{"formula": "ErCo2Ge2", "sg": "I4/mmm, no. 139", "xc": "r²SCAN", "remark": "metallic, and in good metals electrons carry most of the heat", "bulk over shear modulus": 1.76, "longitudinal sound speed [km/s]": 4.94, "transverse sound speed [km/s]": 2.81, "mean sound speed [km/s]": 3.12, "Debye temperature [K]": 373, "minimum lattice thermal conductivity [W/(m K)]": 0.95}